CHCHC adsorbed on Rh(211)
functional: RPBE//rev-vdW-DF2
remark: the same calculation in rev-vdW-DF2 missed its lab check
formation energy relative to CH4(g) and H2(g): 3.52 eV

interstitial O2 molecule in amorphous In-Ga-Zn oxide (In:Ga:Zn = 5:1:6), next to a cavity, relaxed structure at charge 0: triplet O2 bound to Zn through one O at 2.27 Å, second O not metal-bound, E_F at CBM, vs. O2(g)
functional: DD-PBE0
remark: a learned potential made the glass; not checked against measurements, and a related check on crystals missed; without dispersion; one site in one model
ΔE_f (charge 0): 1.17 eV
ΔE_f (charge -1): 0.15 eV
ΔE_f (charge -2): -0.58 eV